* cubic Ru (Fm-3m, #225), fully relaxed (111)[-1-12] shear deformation: r2SCAN (remark: past the first instability in r2SCAN) volume strain εV under 10.5% applied shear strain 0.5 %, volume strain εV under 14% applied shear strain 1.0 %, volume strain εV under 17.5% applied shear strain 1.5 %, volume strain εV under 21% applied shear strain 2.2 %, volume strain εV under 24.5% applied shear strain 3.0 %, volume strain εV under 26.2% applied shear strain 3.5 %
* non-crystalline MgAl2O4, one H2 molecule, at the minimum-energy site of one simulation cell, centre 2.65 Å from the closest atom of the guest-free glass, closest contact H···O = 2.46 Å: PBE0-D3(BJ) on r2SCAN+rVV10 geometries (remark: not checked against measurements; a learned potential made the glass) insertion energy (from the gas phase, negative when bound) -0.08 eV
* amorphous ternary oxide containing indium and zinc in a mole ratio of 1 to 3, Zn atom (bonded to 4 O at 1.89 to 2.04 Å), quenched, defect-free, sample ID 6: LAK on r2SCAN geometries (remark: such values missed their lab check; a learned potential made the glass) ⁶⁷Zn C_Q 24.0 MHz
* one H dopant at a first-layer Cu lattice site of the Cu(100) slab, H in a side position in the vacancy, including vacancy formation: r2SCAN+rVV10 on rescaled rev-vdW-DF2 geometries (remark: the same calculation in rev-vdW-DF2 missed its lab check on pure metals) defect formation energy of substitutional H at Cu site, referenced to gaseous ½ H2 and elemental solid Cu 0.25 eV, solute segregation energy (zero at the corresponding site 5.4 Å deep, negative where this site is more stable) -1.07 eV
* O-covered W(110) (0.50 ML, threefold sites, 2×1), surface W atom (bonded to O and 10 W, and to C of the adsorbate; 1.1 Å below the adsorbate-free surface's top heavy atom) beside reacted HCOOH (split into CH2O (on W) and O (on W)), 0.88 nm⁻² coverage: r2SCAN+rVV10 (remark: other products may be lower) bonded W–O distance 2.16 Å, min. W-W bond distance 2.61 Å, W-W bond length (max) 3.25 Å, d(W–C_ads) 2.10 Å
* interstitial oxygen near the interface between HfO2 and Si(001), 0.7 Å into the Si from interface 1, the upper (001) face of Si against HfO2, bonded to 2 Si at charge 0, bonded to 1 Hf + 2 Si at charge -2: TASK (remark: one site in one model; a metastable level in HSE06; not converged with the cell's size; the same calculation in HSE06 missed its lab check) Fermi energy relative to the Si VBM at which charge states -1 and -2 are equally stable 0.31 eV
* amorphous ternary oxide containing indium and gallium in a mole ratio of 1 to 1, Ga atom (bonded to 4 O; 3.00 Å from the defect) at an O vacancy (charge 0; the missing O was bonded to 1 In and 2 Ga; nearest metals In at 1.5 Å, Ga at 1.8 Å, Ga at 2.5 Å, Ga at 3.0 Å and Ga at 3.6 Å): r2SCAN (remark: not checked against measurements; a learned potential made the glass; with the core hole its sign may differ) Ga 1s XPS binding energy shift (initial-state approximation) referenced to the mean of all Ga sites in the defect-free film 0.27 eV, change in the atom's initial-state Ga 1s binding energy on introducing the defect -0.01 eV
* cubic Y2O3 (Ia-3, #206), Al–N complex (Al(Y)–N(O)), lowest-energy configuration for each charge state: HSE06 (remark: not checked against measurements) (+2/0) defect level above the top of the valence band 2.28 eV, linear pressure coefficient of ε(+2/0) − E_VBM -21 meV/GPa, ∂(E_CBM − ε(+2/0))/∂P 50 meV/GPa
* bond scission of adsorbed RhCl(CO) that gives Rh(CO)* and Cl* on rhodium (100): harmonic transition-state theory on RPBE//rev-vdW-DF2 log10 k_fwd (s⁻¹) at 200 °C 8.7, log10 k_fwd (s⁻¹) at 300 °C 9.3, log10 k_fwd (s⁻¹) at 400 °C 9.7, log10 of the reverse reaction rate per site in s⁻¹ at unit coverages and 300 °C 11.4
* tetragonal Ti2N (P42/mnm, #136), vacancy-mediated migration of Fe, occupying the Ti lattice site, associated with a missing Ti atom: r2SCAN (remark: this method missed its lab check) extrinsic diffusion activation energy (fixed vacancy concentration) 2.00 eV
* trisilylamine adsorbed on α-cristobalite SiO2(101) with 4.9 F per nm², 0.61 intact molecules per nm²: rev-vdW-DF2//r2SCAN+rVV10 (remark: not checked against measurements) adsorption energy E_ads (negative = exothermic) -0.36 eV
* Pt-doped Ru(0001)/bcc Ta(110) coincidence interface, 0.76 nm² of interface per solute atom, supercell with 6:5 surface cells, rotation angle 19.5°, in-plane strains in Ta of 0.2% and -1.8%: PBEsol (remark: not checked against measurements; an idealized interface, with no sites tried inside the Ta) segregation energy at the most stable site, relative to a substitutional site in bulk Ru (negative = favorable segregation) -0.48 eV
* O_i near the HfO2/SiO2/Si0.5Ge0.5(001) interface (Si0.5Ge0.5 strained to Si), 0.8 Å deep in a-SiO2 from interface 1 (top (001) surface of Si0.5Ge0.5), bonded to 2 Si at q = 0, to 2 Si at q = -2: HISS (remark: one site in one model; one charge is only metastable; includes a wider rearrangement of the stack; its rebonding leaves an atom further out short of a bond; not converged with the cell's size; its depth differs with its charge; the same calculation in HSE06 missed its lab check) (-1/-2) charge transition level above the VBM of Si0.5Ge0.5 1.12 eV
* a (111) superlattice of perovskite BaTiO3 and CaTiO3, 2 and 2 cation planes in turn, stress-free, space group R3, pseudocubic axes a ≤ b ≤ c: PBEsol (remark: the same calculation in PBEsol on the r2SCAN+rVV10 structure missed its lab check) electronic dielectric constant along a 6.01, optical dielectric constant along the b axis 6.01, ε^∞_cc 6.01
* monoclinic ordered Sc0.125Al0.875N (Cm, #8), Mo at an interstitial site (Mo(i)), ordered phase of the alloy: r2SCAN with HSE06 band edges (remark: a lower state may be missing; less sure for a partly filled d or f shell; a charge may not be stable; the host's gap may be too narrow) (-1/-3) defect level above the top of the valence band 5.21 eV, (-1/-3) defect level below the bottom of the conduction band 0.14 eV
* IrO2 (P42/mnm), Au on O's site, rich limits set by the pure elements or spontaneous vacancies, ignoring other compounds: optB86b-vdW on r2SCAN geometries (remark: not checked against measurements) solution energy of Au under Ir-rich conditions, relative to bulk Au 5.69 eV, solution energy of Au under O-rich conditions, relative to bulk Au 7.11 eV
* reaction SiH3Cl* → SiH2Cl* + H* on Si-terminated MnP-type RhSi(011) (axes b < a < c) precovered with 4.4 PF3 per nm², lateral cell area: 1.58 nm²: harmonic transition-state theory on RPBE//rev-vdW-DF2 (remark: an adsorbed state may be short-lived; the reactant is unbound in this method, so this means little) log10 k_fwd (s⁻¹) at 200 °C 3.3, log10 k_fwd (s⁻¹) at 300 °C 4.6, log10 k_fwd (s⁻¹) at 400 °C 5.5
* argutite (GeO2), As–F complex (As(Ge)–F(O)), charge +1, spin 1/2, about Cs symmetry, nucleus: O with 1 As at 1.78 Å and 2 Ge at 1.93 to 1.95 Å, 1.78 Å from the atom with the most spin: HSE06 (remark: this charge is never the stable one) l = 1 component of the spin population in the atom's PAW sphere 0.023 electrons
* amorphous ternary oxide containing gallium and zinc in a mole ratio of 1 to 5, Zn atom (neighbours O at 1.91, 1.96, 1.98 and 2.19 Å; nearest metal Zn at 2.87 Å; 4.74 Å from the defect) at an O vacancy holding one H (charge 0; as H on metal; the missing O was bonded to 1 Ga and 3 Zn; nearest metals Zn at 1.6 Å, Ga at 1.9 Å, Zn at 2.3 Å, Zn at 2.3 Å and Ga at 3.2 Å): r2SCAN (remark: not checked against measurements; a learned potential made the glass; it may ionize in a larger cell; the isotropic part lacks core polarization; this form is never the stable one in HSE06) a_iso(⁶⁷Zn) 13.4 MHz, ⁶⁷Zn hyperfine tensor eigenvalue closest to zero 12.8 MHz, principal value of A(⁶⁷Zn) with the second-largest magnitude 13.5 MHz, ⁶⁷Zn hyperfine principal value (largest in magnitude) 14.0 MHz
* β-Si3N4(0001) functionalized with OH at 6.0/nm² and NH at 6.0/nm², band of the N-H stretch of hydrogen-bonded NH bonded to two Si (one mode per cell) at the reacting site before the step O-H* + Hf(NMe2)4 → O-Hf(NMe2)3* + HNMe2, A_cell = 1.5 nm²: PBEsol (remark: not checked against measurements) infrared band strength per cell for out-of-plane polarisation 8.2 km/mol
* SiH3SiH2SiH2 on Co/Si-terminated CoSi(100) with preadsorbed Cp (1.9 nm⁻²), lateral cell area: 1.56 nm²: rev-vdW-DF2 (remark: an adsorbate has partly split) closest Si(ads)–Co(surf) contact 2.25 Å, nearest-neighbor distance from adsorbate Si to surface Si 2.44 Å, closest H(ads)–Co(surf) contact 1.51 Å, maximum Si-H bond length within the adsorbate 1.89 Å, longest silicon-silicon bond length in the adsorbate 2.69 Å
* gaseous InMe(nPr), name: methyl(propyl)indium: binary-encounter-Bethe (BEB) theory on G0W0 levels//ωB97X-D3(BJ) (remark: not checked against measurements) electron energy at which the ionization cross section peaks 70 eV
* NH2NH adsorbed on the Ir(111) surface with 1.9 preadsorbed Cp ligands per nm², lateral cell area: 1.61 nm²: r2SCAN+rVV10//rev-vdW-DF2 (remark: the same calculation in rev-vdW-DF2 missed its lab check on clean surfaces; the layer has a lower arrangement that the search missed) ΔE_form (ref. NH3(g) and H2(g)) 0.74 eV
* initially clean Cu2O(111) with 0.8 adsorbed HBr molecules per nm², A = 1.24 nm² per surface cell: r2SCAN+rVV10 (remark: a rebuilt layer, which a real surface needn't reach; its electronic state is in doubt) ⟨q_Bader⟩, added Br, CN_Cu = 2 -0.43 e, average Br-Cu distance for added Br with 2 bonded Cu neighbors 2.320 Å